Calculated properties

rVV10 gives a freestanding sheet of HfNb$_{2}$Se$_{6}$ (C2/m, no. 12) (2 layers thick) a cleavage energy of 0.5 J/m2. rVV10 predicts that a freestanding sheet of HfW$_{2}$O$_{8}$ (P-3m1, no. 164) (layer count 1) has a cleavage energy of 0.5 J/m2.